[r²SCAN+rVV10] galena (PbS) (Fm-3m, No. 225), Sb incorporated on the S sublattice (SbS), 12.5% Sb-doped (remark: doubtful): total spin moment per cell = 0.184 μB, largest local spin magnetic moment μ_spin = 0.052 μB
[HSE06] InTlSe, (100)-cut slab, about 11 Å thick, orientation given in the ordered crystal's axes, with potassium in place of the outermost thallium: calculated minimum direct energy gap = 0.671 eV
[vdW-DF3-opt1] Sc8Si4Te3Se (R-3m, No. 166): calculated Eg = 0.0 eV
[SOGGA11] Ga3Rh2Ru (P-3m1, No. 164), neutral Ru vacancy (VRu), 36-atom supercell, elemental reference states (remark: doubtful: it includes the strain energy of another functional's geometry): formation energy = 0.1 eV
[WC] (100)-oriented Pd2HfSi2 surface (I4/mmm, No. 139), slab thickness = 7.8 Å: E_vac − EF = 4.7 eV
[HSE06] Cs2KRhF6 (Fm-3m, cubic), Rb incorporated on the K sublattice, 1 in 4 (remark: doubtful: it includes the strain energy of another functional's geometry): substitution energy E_sub = 0.3 eV
[mBEEF] VAgSrTe3 (P21/m, No. 11) (remark: doubtful: it includes the strain energy of another functional's geometry): enthalpy of formation = -0.9 eV per atom
[HSE06] (111)-oriented Zr2Hf6N surface (Fm-3m, No. 225), slab thickness = 5.1 Å: density of states within about 0.2 eV of the Fermi energy = 1.023 states/eV per atom